First-principles data

Q: What does vdW-DF3-opt2 give for Sr₃ZnO₄ (space group Amm2) (remark: doubtful)?
A: The reciprocal of the direction-averaged inverse hole effective mass is 3.706 mₑ.